Simulation summary

* WMo2S6 (P3m1), -1% uniaxial strain along [11-20]: GFN1-xTB (tight binding) (remark: doubtful: it relaxed to a cell whose proportions differ from the given one's by over 8%) directionally averaged hole effective mass (harmonic mean) 0.787 m_e, strain energy 0.868 meV per atom, uniaxial stress σ (positive in tension) -1.637 GPa